With r2SCAN+rVV10, we obtain for barium copper sulfide (Ba2Cu2S3) (C2/m) a theoretical minimum direct energy gap of 1.20 eV.

With r2SCAN meta-GGA, we obtain for Au2GaSn8 (C2/m) a worst-axis ρ_0λ of 18.4 ×10⁻¹⁶ Ω m².

Calculations on lutetium cobalt boride (Lu2CoB6) (Pbam) with r2SCAN meta-GGA yield a density of states at the Fermi level of 0.21 per eV per atom.

With r2SCAN+U, we obtain for Cr2ZrSbO8 (Cmmm) a Cr atomic magnetic moment μ(Cr) of 2.21 Bohr magnetons.

Calculations on C18H30Ag6N4O18S2 (P-1) with r2SCAN+rVV10 yield a Pugh's ductility index (B/G) of 2.87, a speed of longitudinal sound waves of 3.57 km/s, a shear sound velocity of 1.74 km/s, a Debye velocity of 1.96 km/s, a θ_Debye of 275 K and a lower limit of lattice thermal conductivity of 0.87 W/mK.

Calculations on LaYIr2Ga2 (P-3m1) with r2SCAN meta-GGA yield an average Bader volume of La of 21.7 Å^3, an average Bader volume of Y of 14.4 Å^3, an average Bader volume of Ir of 28.0 Å^3 and an average Bader volume of Ga of 16.8 Å^3.

With r2SCAN meta-GGA, we obtain for Hf2Rh (Fd-3m) (remark: metallic, and in good metals electrons carry most of the heat) a Pugh's ductility index (B/G) of 2.98, a speed of longitudinal sound waves of 4.10 km/s, a shear sound velocity of 1.97 km/s, a Debye velocity of 2.22 km/s, a θ_Debye of 246 K and a lower limit of lattice thermal conductivity of 0.62 W/mK. Experiment gives Hf2Rh (Fd-3m) a Debye temperature of 178 K (Ti2Ni type, calorimetric, annealed 2 h at 1300 °C, low-temperature specific heat).

Calculations on potassium bismuth selenide (K3BiSe3) (P213) with r2SCAN+rVV10 yield a compression modulus of 17 GPa.